We ran rev-vdW-DF2 on Sc2Ge2Te5 (P-3m1) (-1.2% (0001) biaxial strain) and found that its lattice constant a is 4.119 Å, its lattice constant c is 17.21 Å, its density is 5.735 g/cm³, its mean distance to the nearest neighbour is 2.905 Å, its shortest distance from Sc to its first shell of neighbours is 2.834 Å and its longest distance from Sc to its first shell of neighbours is 3.052 Å.
When a sheet of LaI2 is calculated with PBEsol, the lattice constant a is 3.877 Å, the mean distance to the nearest neighbour is 3.317 Å and the height between the outermost atoms is 3.735 Å.
We ran PBEsol on CdPbRb2Cl6 (P4/mmm) and found that its lattice constant a is 5.449 Å, its lattice constant c is 10.63 Å, its density is 3.699 g/cm³ and its mean distance to the nearest neighbour is 2.830 Å.
Measurements on RuS2 (Pa-3) find a = 5.609 Å (pyrite) and a density of 6.14 g/cm³ (C2 type). When pyrite-type ruthenium(IV) sulfide is calculated with PBE, the lattice constant a is 5.646 Å, the density is 6.098 g/cm³, the mean distance to the nearest neighbour is 2.262 Å, the shortest distance from Ru to its first shell of neighbours is 2.364 Å and the longest distance from Ru to its first shell of neighbours is 2.364 Å.